DFT results

| Compound | System | Functional | Remark | SAM thickness (uncoated surface's top atom to molecules' top atom, H atoms excluded) [angstrom] |
|---|---|---|---|---|
| bare α-Al2O3(0001) | ordered monolayer of the amine C12H27N (R-NH2 → RNH2*, R = dodecyl), 5.11 molecules per nm², 1 per cell | rev-vdW-DF2 | this kind of calculation missed its lab check | 14.9 |
| bare ($\bar{1}$11)-oriented monoclinic HfO$_2$ surface | ordered monolayer of the amine C4H11N (R-NH2 → RNH2*, R = butyl), 4.58 molecules per nm², 2 per cell | rev-vdW-DF2 | this kind of calculation missed its lab check | 5.8 |
| (111) face of bare copper | ordered monolayer of the phosphonic acid C18H39O3P (R-PO(OH)2 → RPO3* + H2, R = octadecyl), 3.64 molecules per nm², 1 per cell | rev-vdW-DF2 | this kind of calculation missed its lab check | 17.4 |
| bare Cu$_2$O(111) surface | ordered monolayer of the sulfonic acid C4H10O3S (R-SO3H → RSO3* + H*, R = butyl, H* on a surface anion), 3.23 molecules per nm², 1 per cell | rev-vdW-DF2 | this kind of calculation missed its lab check; a non-stoichiometric surface may be more stable; includes a rearrangement of the surface | 5.3 |
| (0001) face of bare ruthenium | ordered monolayer of the alcohol C12H26O (R-OH → RO* + ½ H2, R = dodecyl), 3.97 molecules per nm², 1 per cell | rev-vdW-DF2 | this kind of calculation missed its lab check | 12.5 |
| (110) face of bare tungsten | ordered monolayer of the thiol C7H8S (R-SH → RS* + ½ H2, R = benzyl), 4.72 molecules per nm², 2 per cell | rev-vdW-DF2 | this kind of calculation missed its lab check | 7.0 |